Calculated properties

[r2SCAN+rVV10] fluorinated monoclinic ZrO2(-111), with 18.0 F per nm², top Zr atom (originally bonded to 6 F; already out on the surface, 6.4 Å from its lattice site) carrying 1 C2H5 (the surface has 1 F fewer), in a rebuilt form of the surface, 1.33 nm² cell (remark: includes a rearrangement of the surface; the surface has many rebuilt forms, and lower ones may exist; the surface is metastable, as it has a lower form): q_Bader(Zr) = 2.61 e, total ligand charge by Bader partitioning = -0.32 e, Δz of the Zr atom (positive outward) = -2.66 Å, shortest bond distance from the Zr atom to the surface = 2.05 Å, number of unbroken bonds between the Zr atom and the surface = 7
[r²SCAN] Ga3AlP4 (P-43m), Zr on Al's site, an ordered alloy: Q_Bader(Zr), q = +1 = 1.89 e, Q_Bader(Zr), q = 0 = 1.70 e, Q_Bader(Zr), q = -1 = 1.52 e
[r2SCAN+rVV10] β-ZrF4(100) surface, top Zr atom (originally bonded to 6 F) carrying 1 PEt3, 1.54 nm² surface cell: q_Bader(Zr) = 2.77 e, total ligand charge by Bader partitioning = 0.29 e, Δz of the Zr atom (positive outward) = 0.07 Å, shortest bond distance from the Zr atom to the surface = 2.08 Å, number of unbroken bonds between the Zr atom and the surface = 5
[r2SCAN+rVV10] β-ZrF4(100) surface, top Zr atom (originally bonded to 6 F) carrying 1 NMe3, 1.54 nm² surface cell: q_Bader(Zr) = 2.84 e, total ligand charge by Bader partitioning = 0.19 e, Δz of the Zr atom (positive outward) = 0.08 Å, shortest bond distance from the Zr atom to the surface = 2.06 Å, number of unbroken bonds between the Zr atom and the surface = 5